Calculated properties

Within DFT-LDA, Ti2Mo5CrN8 (space group P3m1) (ε_biax = +3% in the (0001) plane) is found to have a density of states within about 0.4 eV of the Fermi level of 0.574 states/eV per atom.